Simulation summary

Calculations on a (010)-oriented surface of CoSn4 (Ccce) (17.2 Å film) with r²SCAN (remark: doubtful: this method may have relaxed the cell to another structure than the given one) yield a mean density of states in a window of roughly ±0.2 eV centred on EF of 0.519 states/eV per atom.
Calculations on a (100)-oriented surface of SrCu2Si2 (I4/mmm) (4.1 Å film) with SOGGA yield a mean density of states in a window of roughly ±0.2 eV centred on EF of 0.645 states/eV per atom.
Calculations on a (110)-oriented surface of Hf5Fe4Ga (P4/mmm) (8.8 Å film) with PBEsol yield a mean density of states in a window of roughly ±0.2 eV centred on EF of 0.835 states/eV per atom, a spin polarization near the Fermi level of -20.79 % and a highest spin magnetic moment among all atomic sites of 0.673 μB.
With PBEsol, we obtain for a (100) surface slab of RhPdAs (about 8 Å thick (on the ordered crystal's own axes)) a mean density of states in a window of roughly ±0.2 eV centred on EF of 0.534 states/eV per atom.
Calculations on NiSnBi (R-3m) with PBEsol yield a mean density of states in a window of roughly ±0.2 eV centred on EF of 0.374 states/eV per atom, a GH of 20.23 GPa, a Hill-averaged Young's modulus of 54.72 GPa, a c11 of 118.4 GPa, a c12 of 51.72 GPa and a c13 of 46.86 GPa.
Calculations on a (110)-oriented surface of Ca2Sn2AsP (P4mm) (8.9 Å film) with HSE06 yield a mean density of states in a window of roughly ±0.2 eV centred on EF of 0.137 states/eV per atom.
With SCAN+rVV10, we obtain for Sb4SeTe5 (Imm2) a mean density of states in a window of roughly ±0.2 eV centred on EF of 0.639 states/eV per atom.
With r²SCAN, we obtain for the (11-20) surface of Ti2InN (R3m) (6.1 Å film) a mean density of states in a window of roughly ±0.2 eV centred on EF of 0.591 states/eV per atom.
With r2SCAN+D3(BJ), we obtain for a two-dimensional (2D) nanosheet of In2Sb2Se3Te3 (C2/m) (1 layer) a mean density of states in a window of roughly ±0.2 eV centred on EF of 0.378 states/eV per atom.
With PBEsol, we obtain for the (100) surface of MnCo4 (I4/m) (8.2 Å film) a mean density of states in a window of roughly ±0.2 eV centred on EF of 1.524 states/eV per atom, a spin polarization near the Fermi level of -28.12 % and a highest spin magnetic moment among all atomic sites of 3.192 μB.
With PBEsol, we obtain for the (110) surface of MgAg2Cu (Fm-3m) (6.7 Å film) (remark: doubtful) a mean density of states in a window of roughly ±0.2 eV centred on EF of 0.414 states/eV per atom.
With PBEsol, we obtain for a (110)-oriented surface of MoRu2Al (P4/mmm) (4.2 Å film) a mean density of states in a window of roughly ±0.2 eV centred on EF of 0.740 states/eV per atom.
With r²SCAN, we obtain for a (001)-oriented surface of AgCu (Cmmm) (4.1 Å film) (remark: doubtful: the k-mesh, or the interpolation on it, may be too coarse) a mean density of states in a window of roughly ±0.2 eV centred on EF of 0.336 states/eV per atom.
With r2SCAN+SOC, we obtain for the (100) surface of Ta3Mo (P21/m) (10.6 Å film) a mean density of states in a window of roughly ±0.2 eV centred on EF of 0.980 states/eV per atom.
Calculations on a (100)-oriented surface of Ac4CoCl5 (Immm) (6.0 Å film) with vdW-DF2 yield a mean density of states in a window of roughly ±0.2 eV centred on EF of 0.304 states/eV per atom.
With HSEsol, we obtain for a (100)-oriented surface of Pd3Ag4 (Immm) (4.2 Å film) (remark: doubtful) a mean density of states in a window of roughly ±0.2 eV centred on EF of 0.310 states/eV per atom.
With MGGAC, we obtain for the (110) surface of Ti2TaGe (P4/mmm) (11.7 Å film) a mean density of states in a window of roughly ±0.2 eV centred on EF of 0.795 states/eV per atom.
Calculations on the (001) surface of Ca2AgGaN (P21/m) (14.7 Å film) with HSE06 yield a mean density of states in a window of roughly ±0.2 eV centred on EF of 0.275 states/eV per atom.
With BEEF-vdW, we obtain for a (10-10)-oriented surface of Ti5Co (P63/mmc) (9.4 Å film) a mean density of states in a window of roughly ±0.2 eV centred on EF of 1.205 states/eV per atom.
With HISS, we obtain for a (100)-oriented surface of Nb2MoGa2 (P4/mbm) (10.1 Å film) a mean density of states in a window of roughly ±0.2 eV centred on EF of 0.453 states/eV per atom.
Calculations on a (100) film of CuZn2Al (about 9 Å thick (on the ordered crystal's own axes), with Au for the outermost Al) with LDA (remark: doubtful) yield a mean density of states in a window of roughly ±0.2 eV centred on EF of 0.275 states/eV per atom.
Calculations on a sheet of TaMn2S6 (C2/m) (2 layers) with v2-sregTM yield a mean density of states in a window of roughly ±0.2 eV centred on EF of 0.365 states/eV per atom, a spin polarization near the Fermi level of -82.59 % and a highest spin magnetic moment among all atomic sites of 2.610 μB.
Calculations on a (010)-oriented surface of IrNi5Zn6 (Cmmm) (12.2 Å film) with r²SCAN yield a mean density of states in a window of roughly ±0.2 eV centred on EF of 0.434 states/eV per atom.
Calculations on the (110) surface of ScPtAgIn (F-43m) (7.0 Å film) with HSE06 (remark: doubtful) yield a mean density of states in a window of roughly ±0.2 eV centred on EF of 0.367 states/eV per atom.
Calculations on a (101) surface slab of MnFe2Al3 (about 8 Å thick ({310} on the underlying cubic axes)) with optB86b-vdW yield a mean density of states in a window of roughly ±0.2 eV centred on EF of 1.117 states/eV per atom, a spin polarization near the Fermi level of -31.22 % and a highest spin magnetic moment among all atomic sites of 2.627 μB.
With OFR2, we obtain for a (0001)-oriented surface of Mg3YSc3 (P63/m) (13.1 Å film) a mean density of states in a window of roughly ±0.2 eV centred on EF of 1.710 states/eV per atom.
Calculations on a (110) surface slab of HgTl (about 11 Å thick, with Li for the outermost Hg) with WC (remark: doubtful) yield a mean density of states in a window of roughly ±0.2 eV centred on EF of 0.414 states/eV per atom.
With LDA, we obtain for the (10-10) surface of Ca2Mg3Zn (P63/mmc) (10.6 Å film) a mean density of states in a window of roughly ±0.2 eV centred on EF of 0.789 states/eV per atom.
With HSE06, we obtain for a (101)-oriented surface of Fe4CoAl (P4/mmm) (10.7 Å film) a mean density of states in a window of roughly ±0.2 eV centred on EF of 0.269 states/eV per atom, a spin polarization near the Fermi level of -12.49 % and a highest spin magnetic moment among all atomic sites of 3.289 μB.
With HSE06, we obtain for a (101)-oriented surface of BaMg3La2 (P4/mmm) (11.4 Å film) a mean density of states in a window of roughly ±0.2 eV centred on EF of 0.967 states/eV per atom.
With MS1, we obtain for a (110) surface slab of Pt8Pd (about 12 Å thick ({100} on the underlying cubic axes)) a mean density of states in a window of roughly ±0.2 eV centred on EF of 1.736 states/eV per atom.
With HSE06, we obtain for a (110)-oriented surface of MgHf3N (Cmcm) (9.4 Å film) a mean density of states in a window of roughly ±0.2 eV centred on EF of 0.501 states/eV per atom.